Simulation summary

We ran HSE06 on a pair made of substitutional C on the O site and substitutional Ga on the Si site in quartz (SiO₂) (P3₂21, trigonal) (charge 0, spin 1/2, about C1 symmetry, nucleus: O with 1 C at 1.38 Å and 1 Si at 1.64 Å, 1.38 Å from the atom with the most spin) and found that its principal ¹⁷O hyperfine value (smallest in size) is 4.68 MHz, its principal ¹⁷O hyperfine value (middle in size) is 5.97 MHz, its principal ¹⁷O hyperfine value (largest in size) is -60.6 MHz and its core-polarization part of the isotropic ¹⁷O hyperfine coupling is 17.1 MHz.

When interstitial W in monoclinic HfO2 (P21/c) (charge -3, spin 1/2, about C1 symmetry, nucleus: O with 3 Hf at 2.01 to 2.15 Å, 3.14 Å from the atom with the most spin) is calculated with HSE06 (remark: this charge is never the stable one), the principal ¹⁷O hyperfine value (smallest in size) is -12.6 MHz, the principal ¹⁷O hyperfine value (middle in size) is -12.8 MHz, the principal ¹⁷O hyperfine value (largest in size) is -28.6 MHz and the core-polarization part of the isotropic ¹⁷O hyperfine coupling is 4.16 MHz.